First-principles data

At the vdW-DF2 level, MnMg2IBr5 [Cm] (ferromagnetic (001) planes stacked antiferromagnetically) (remark: doubtful: it includes the strain energy of another functional's geometry) shows a ΔE vs. FM start of -3.08 meV per Mn atom.
At the HSE06 level, Mg2Pb3S3Se2 [Imm2] (+2% biaxial strain in the (001) plane, other dimensions held) shows a theoretical minimum direct energy gap of 1.464 eV, a total energy per atom referenced to zero strain of 7.414 meV per atom and a direction-averaged in-plane stress σip (positive for tension) of 2.431 GPa.